Calculated properties

Calculations on ordered SnSe₀.₅S₁.₅ (No. 166) with r2SCAN+rVV10 yield a magnetic moment of 0.00 μB/atom.

Calculations on NiPdO₃ (No. 14) with r2SCAN meta-GGA yield a magnetic moment of 0.00 μB/atom.

Calculations on Ba2PtH4 (Pbcm) with r2SCAN meta-GGA yield a magnetic moment of 0.00 μB/atom.

Calculations on HgW2S4 (R32) with r2SCAN+rVV10 yield a magnetic moment of 0.00 μB/atom.

With r2SCAN+rVV10, we obtain for BaLaYSnOS (P4/nmm) a magnetic moment of 0.00 μB/atom.

With r2SCAN meta-GGA, we obtain for Ca₆ZrO₈ (No. 36) a magnetic moment of 0.00 μB/atom.

Calculations on Pt₅ZnSe (No. 123) with r2SCAN meta-GGA yield a magnetic moment of 0.00 μB/atom.

With r2SCAN meta-GGA, we obtain for TlAlAs₂ (No. 122) a magnetic moment of 0.00 μB/atom.

With r2SCAN meta-GGA, we obtain for PaGe₂ (No. 70) (remark: the magnetic order is undecided) a magnetic moment of 0.11 μB/atom.

Calculations on Ti2B2C (R-3m) with r2SCAN meta-GGA yield a magnetic moment of 0.00 μB/atom.

With r2SCAN meta-GGA, we obtain for Ti₂VSnC₂Sb (No. 156) a magnetic moment of 0.00 μB/atom.

With r2SCAN+rVV10, we obtain for Na₂Yb₂Th₅ (No. 164) a magnetic moment of 0.00 μB/atom.